* YRuZn2 (space group I4/mmm, #139), Ga dopant on a Zn site, sublattice concentration 1/16: DFT (PBEsol) density of states within about 0.4 eV of the Fermi level 0.388 states/eV per atom
* Ta3Nb5 (space group P4/mmm), (110) surface, 11.6 Å film: DFT (PBEsol) surface energy 2.42 J/m²
* Zr2CoAl8 (space group P4/mmm, #123), neutral Al vacancy (site 3 of 3), 33-atom supercell: DFT (PBEsol) density of states within about 0.4 eV of the Fermi level 0.364 states/eV per atom
* Ti6PdIn (space group Pm-3, #200), neutral Pd vacancy, 32-atom supercell, referenced to the pure elements: DFT (PBEsol) defect formation energy 4.29 eV